tetragonal FeRh₂Sn (#139) by RPBE → spin moment per Rh atom 0.41 Bohr magnetons, spin moment per Fe atom 3.22 Bohr magnetons
B2 HoRh by HSE06 hybrid DFT (remark: 4f moments left out) → spin moment per Rh atom 0.00 Bohr magnetons
Heusler MnRh₂Sn by LAK → spin moment per Rh atom 0.61 Bohr magnetons, spin moment per Mn atom 4.08 Bohr magnetons
Heusler GeMnRh₂ by r2SCAN+D3 → spin moment per Rh atom 0.55 Bohr magnetons, spin moment per Mn atom 3.85 Bohr magnetons
orthorhombic Rh₂Si (#62) by vdW-DF-cx → spin moment per Rh atom 0.00 Bohr magnetons
HfRh (Pm-3m) by HSE06 hybrid DFT → spin moment per Rh atom 0.31 Bohr magnetons
pyrite-type RhSe₂ by r2SCAN+D4 → spin moment per Rh atom 0.00 Bohr magnetons